Computed values

bare NiAl(110), tricarbonyl(trimethylenemethane)ruthenium adsorbed, 0.92 nm² cell
functional: r²SCAN+rVV10
remark: the adsorbed molecule has a nearly broken bond
closest C···Ni contact, C of the molecule to Ni of the surface: 1.84 angstrom
closest O···Al contact, O of the molecule to Al of the surface: 1.97 angstrom
closest Ru···Al contact, Ru of the molecule to Al of the surface: 2.71 angstrom
maximum Ru-C bond strain in the molecule on adsorption: 50 %
Bader charge of the adsorbate: -1.97 e